According to HSE06 hybrid DFT, HgSiS3 (space group Pnma, no. 62) has a calculated least direct gap of 2.93 eV and a calculated band gap with spin-orbit coupling of 2.94 eV.